## BaLaAgCuO4 in P4mm
r²SCAN linear response, mean field results
mean-field Néel temperature by linear response: 433 K

## Ba4Fe6O13 in I-43m
r²SCAN linear response, mean field results
mean-field Néel temperature by linear response: 1532 K